DFT results

Ru migration by the interstitial mechanism in anatase TiO2 (I41/amd) (path: the lowest for long-range travel, charge +4) was studied in r²SCAN (remark: not checked against measurements), where its E_mig equals 1.47 eV.
Within PBEsol on r2SCAN geometries, vacancy-mediated migration of Sb in Ti3SiC2 (titanium silicon carbide) (P63/mmc, No. 194) (Si-site substitutional–vacancy pair, vacancy also on the Si site) (remark: not checked against measurements; activation energies built on it missed their lab check) is found to have a migration barrier within the (001) plane of 0.83 eV and an E_saddle,max (solute hops) − E_min (solute–vacancy pair) of 0.83 eV.
Vacancy-mediated migration of Sb in Ta2N (ditantalum nitride) (P-31m, No. 162) (Ta-site substitutional–vacancy pair, vacancy also on the Ta site) was studied in RPBE on r2SCAN geometries (remark: not checked against measurements; activation energies built on it missed their lab check), where its migration barrier within the (001) plane equals 4.05 eV, its upper limit on the migration energy for diffusion in all three dimensions equals 4.24 eV and its E_saddle,max (solute hops) − E_min (solute–vacancy pair) equals 3.85 eV.
Within r²SCAN, Ga migration by the interstitial mechanism in CaF2 (Fm-3m) (path: the lowest for long-range travel, charge +3) (remark: depends on the cell's size; not checked against measurements) is found to have an E_mig of 1.79 eV, an activation volume for migration (positive when the barrier increases with pressure) of 14.7 Å³, a strain derivative of the migration barrier for biaxial strain in the (001) plane (tensile positive), minimum over orientations of -174 meV/%, a highest slope of migration energy vs. tensile biaxial strain in the (001) plane among hop orientations of -65 meV/%, a minimum strain derivative of the migration barrier over orientations, uniaxial stress along [110] (tensile strain positive) of -180 meV/% and a maximum strain derivative of the migration barrier over orientations, uniaxial stress along [110] (tensile strain positive) of 88 meV/%.
In interstitial migration in IrSi (iridium monosilicide) (Pnma, No. 62) (lattice parameters b < a < c) was studied in r²SCAN (remark: not checked against measurements), where its diffusion barrier along [010] equals 2.24 eV, its barrier to long-range 3D migration equals 2.71 eV and its formation energy of the highest transition state for In migration, referenced to bulk In equals 5.02 eV.
Within RPBE on r2SCAN geometries, Sn interstitial migration in Nb2N (diniobium nitride) (P-31m, No. 162) (remark: not checked against measurements; a lower, disordered structure isn't counted) is found to have a migration barrier within the (001) plane of 0.78 eV, a barrier to long-range 3D migration of 1.83 eV, a formation energy of the highest transition state for Sn migration, referenced to bulk Sn of 9.00 eV, an E_int − E_min, with E_int for the true interstitial and E_min for the lowest-energy form, on a host site of 0.32 eV and a direct interstitial hopping barrier (no intermediate substitutional configuration) of 0.47 eV.
Within RPBE on r2SCAN geometries, Pt interstitial migration in Ti2CN (I41/amd, No. 141) (alloy with an ordered atomic arrangement) (remark: not checked against measurements) is found to have a diffusion barrier along [100] of 1.41 eV, a barrier to long-range 3D migration of 1.66 eV, a formation energy of the highest transition state for Pt migration, referenced to bulk Pt of 9.97 eV, an E_int − E_min, with E_int for the true interstitial and E_min for the lowest-energy form, on a host site of 0.95 eV and a direct interstitial hopping barrier (no intermediate substitutional configuration) of 0.47 eV.
Os migration by the interstitial mechanism in Ni3Si (Pm-3m) was studied in r²SCAN (remark: not checked against measurements; a lower path may be missing), where its migration barrier within the (010) plane equals 1.27 eV, its barrier to long-range 3D migration equals 1.46 eV and its formation energy of the highest transition state for Os migration, referenced to bulk Os equals 6.14 eV.
Within PBEsol on r2SCAN geometries, Nb interstitial migration in TiSi (titanium monosilicide) (Pnma, No. 62) (b < c < a) (remark: not checked against measurements; a lower path may be missing) is found to have a migration barrier within the (100) plane of 1.53 eV, a barrier to long-range 3D migration of 1.57 eV, a formation energy of the highest transition state for Nb migration, referenced to bulk Nb of 6.66 eV and a direct interstitial hopping barrier (no intermediate substitutional configuration) of 0.85 eV.
Within RPBE, Ti migration by the vacancy mechanism in Ni (Fm-3m) (path: the lowest for long-range travel, on Ni's site, paired with a vacancy of Ni) is found to have an E_mig of 1.04 eV.
Sb migration by the interstitial mechanism in ZrB2 (P6/mmm) was studied in RPBE on r2SCAN geometries (remark: not checked against measurements), where its migration barrier within the (001) plane equals 3.07 eV, its upper limit on the migration energy for diffusion in all three dimensions equals 5.78 eV, its E_int − E_min, with E_int for the true interstitial and E_min for the lowest-energy form, on a host site equals 3.37 eV and its direct interstitial hopping barrier (no intermediate substitutional configuration) equals 2.78 eV.
Vacancy-mediated migration of Ni in AuAl2 (purple plague) (Fm-3m, No. 225) (Al-site substitutional–vacancy pair, vacancy also on the Al site) was studied in optB86b-vdW on r2SCAN geometries (remark: not checked against measurements; an upper bound; activation energies built on it missed their lab check), where its barrier to long-range 3D migration equals 0.89 eV and its E_saddle,max (solute hops) − E_min (solute–vacancy pair) equals 0.85 eV.
Within optB86b-vdW on r2SCAN geometries, In migration by the vacancy mechanism in Mo2C (Pbcn) (on Mo's site, paired with a vacancy of Mo, axes a < c < b) (remark: not checked against measurements; activation energies built on it missed their lab check) is found to have a barrier to long-range 3D migration of 3.20 eV and an E_saddle,max (solute hops) − E_min (solute–vacancy pair) of 1.03 eV.
Within RPBE on r2SCAN geometries, vacancy-mediated migration of Pd in IrO2 (iridium oxide) (P42/mnm, No. 136) (Ir-site substitutional–vacancy pair, vacancy also on the Ir site) (remark: not checked against measurements; a structure wasn't relaxed in its final electronic state; activation energies built on it missed their lab check) is found to have a diffusion barrier along [110] of 3.88 eV, an upper limit on the migration energy for diffusion in all three dimensions of 3.91 eV and an E_saddle,max (solute hops) − E_min (solute–vacancy pair) of 2.73 eV.
Within HSE, Zn interstitial migration in MgO (magnesium oxide) (path: the lowest for long-range travel, charge 0) (remark: not checked against measurements) is found to have an E_mig of 0.86 eV, an activation volume for migration (positive when the barrier increases with pressure) of 3.5 Å³, a strain derivative of the migration barrier for biaxial strain in the (001) plane (tensile positive), minimum over orientations of -57 meV/%, a highest slope of migration energy vs. tensile biaxial strain in the (001) plane among hop orientations of -33 meV/%, a minimum strain derivative of the migration barrier over orientations, uniaxial stress along [110] (tensile strain positive) of -102 meV/% and a maximum strain derivative of the migration barrier over orientations, uniaxial stress along [110] (tensile strain positive) of 48 meV/%.
Within r²SCAN, Li interstitial migration in Ni2Si (dinickel silicide) (Pnma, No. 62) (lattice parameters b < a < c) (remark: not checked against measurements) is found to have a diffusion barrier along [010] of 0.68 eV, a migration barrier within the (100) plane of 0.92 eV, a barrier to long-range 3D migration of 1.11 eV and a formation energy of the highest transition state for Li migration, referenced to bulk Li of 3.44 eV.
Vacancy-mediated migration of Cd in Ag (silver) (Fm-3m, No. 225) (Ag-site substitutional–vacancy pair, vacancy also on the Ag site) was studied in PBEsol on r2SCAN geometries (remark: not checked against measurements), where its barrier to long-range 3D migration equals 0.71 eV, its E_saddle,max (solute hops) − E_min (solute–vacancy pair) equals 0.54 eV and its impurity–vacancy binding energy (positive if attractive) equals 0.01 eV.
Within PBEsol on r2SCAN geometries, vacancy-mediated migration of Zr in V2N (divanadium nitride) (P-31m, No. 162) (replacing vanadium, with a vanadium-site vacancy as its partner) (remark: not checked against measurements; activation energies built on it missed their lab check) is found to have a diffusion barrier along [001] of 2.70 eV, an upper limit on the migration energy for diffusion in all three dimensions of 2.75 eV and an E_saddle,max (solute hops) − E_min (solute–vacancy pair) of 1.84 eV.
Within RPBE on r2SCAN geometries, Ta migration by the vacancy mechanism in ZrSi2 (Cmcm) (on Zr's site, paired with a vacancy of Zr, axes c < a < b) (remark: not checked against measurements; activation energies built on it missed their lab check) is found to have a migration barrier within the (010) plane of 4.99 eV, an upper limit on the migration energy for diffusion in all three dimensions of 5.62 eV and an E_saddle,max (solute hops) − E_min (solute–vacancy pair) of 4.99 eV.
Ga interstitial migration in HfN (hafnium nitride) (Fm-3m, No. 225) was studied in RPBE on r2SCAN geometries (remark: not checked against measurements; a lower path may be missing), where its barrier to long-range 3D migration equals 3.30 eV, its formation energy of the highest transition state for Ga migration, referenced to bulk Ga equals 11.44 eV and its direct interstitial hopping barrier (no intermediate substitutional configuration) equals 0.27 eV.
Ga interstitial migration in MoSi2 (molybdenum disilicide) (I4/mmm, No. 139) was studied in optB86b-vdW on r2SCAN geometries (remark: not checked against measurements), where its migration barrier within the (001) plane equals 0.44 eV and its barrier to long-range 3D migration equals 2.66 eV.
Within PBEsol on r2SCAN geometries, vacancy-mediated migration of Zr in Nb4N3 (I4/mmm, No. 139) (Nb-site substitutional–vacancy pair, vacancy also on the Nb site) (remark: not checked against measurements; activation energies built on it missed their lab check) is found to have a migration barrier within the (001) plane of 3.89 eV, an upper limit on the migration energy for diffusion in all three dimensions of 4.58 eV and an E_saddle,max (solute hops) − E_min (solute–vacancy pair) of 2.94 eV.
Bi migration by the vacancy mechanism in HfB2 (P6/mmm) (on Hf's site, paired with a vacancy of Hf) was studied in PBEsol on r2SCAN geometries (remark: not checked against measurements; an upper bound; activation energies built on it missed their lab check), where its migration barrier within the (001) plane equals 5.99 eV, its upper limit on the migration energy for diffusion in all three dimensions equals 9.07 eV and its E_saddle,max (solute hops) − E_min (solute–vacancy pair) equals 1.28 eV.
Vacancy-mediated migration of Ir in TiN (titanium nitride) (Fm-3m, No. 225) (Ti-site substitutional–vacancy pair, vacancy also on the Ti site) was studied in PBEsol on r2SCAN geometries (remark: not checked against measurements; activation energies built on it missed their lab check), where its barrier to long-range 3D migration equals 3.86 eV and its E_saddle,max (solute hops) − E_min (solute–vacancy pair) equals 2.15 eV.
diffusion of the pair of substitutional Cl and a vacancy on Al sites in bulk Al3Sc was studied in r²SCAN (remark: this method missed its lab check), where its E_mig equals 1.60 eV.
Within r²SCAN, Zr interstitial migration in Ta4N5 (I4/m, No. 87) (remark: not checked against measurements) is found to have a barrier to long-range 3D migration of 5.36 eV and a formation energy of the highest transition state for Zr migration, referenced to bulk Zr of 4.64 eV.
Cd migration by the interstitial mechanism in TiAlN2 (I41/amd) (an ordered alloy) was studied in optB86b-vdW on r2SCAN geometries (remark: not checked against measurements; a lower, disordered structure isn't counted), where its diffusion barrier along [100] equals 2.02 eV, its barrier to long-range 3D migration equals 2.39 eV and its formation energy of the highest transition state for Cd migration, referenced to bulk Cd equals 14.03 eV.
diffusion of the interstitial F along the coincidence interface of Al3Sc(111) with Ti-terminated TiN(111) (matched at 1:4 surface cells, rotated by 0°, TiN strained by -3.4% and -3.4%) was studied in GGA-PBEsol (remark: the same calculation in r2SCAN missed its lab check; an idealized interface), where its diffusion barrier along [10-1] equals 0.66 eV, its diffusion barrier along [-12-1] equals 0.66 eV, its excess migration barrier over bulk for the easiest direction equals 0.16 eV and its migration barrier in the easiest direction minus the bulk's, plus the segregation energy equals -0.38 eV.
Re migration by the interstitial mechanism in NbN (P-6m2) was studied in RPBE on r2SCAN geometries (remark: not checked against measurements), where its migration barrier within the (001) plane equals 1.44 eV, its barrier to long-range 3D migration equals 2.03 eV and its formation energy of the highest transition state for Re migration, referenced to bulk Re equals 13.11 eV.
Within r²SCAN, V migration by the vacancy mechanism in TiSi2 (Cmcm) (on Ti's site, paired with a vacancy of Ti, axes a < c < b) (remark: not checked against measurements; an upper bound; activation energies built on it missed their lab check) is found to have a diffusion barrier along [001] of 4.98 eV, an upper limit of the migration energy within the (010) plane of 5.53 eV, an upper limit on the migration energy for diffusion in all three dimensions of 6.56 eV and an E_saddle,max (solute hops) − E_min (solute–vacancy pair) of 4.67 eV.
Vacancy-mediated migration of Bi in Ta2AlC (P63/mmc, No. 194) (Al-site substitutional–vacancy pair, vacancy also on the Al site) was studied in r²SCAN (remark: not checked against measurements; activation energies built on it missed their lab check), where its migration barrier within the (001) plane equals 0.69 eV and its E_saddle,max (solute hops) − E_min (solute–vacancy pair) equals 0.43 eV.
Within optB86b-vdW on r2SCAN geometries, Ga migration by the interstitial mechanism in TiB2 (P6/mmm) (remark: not checked against measurements) is found to have a migration barrier within the (001) plane of 2.81 eV, a barrier to long-range 3D migration of 3.02 eV, an E_int − E_min, with E_int for the true interstitial and E_min for the lowest-energy form, on a host site of 2.43 eV and a direct interstitial hopping barrier (no intermediate substitutional configuration) of 0.37 eV.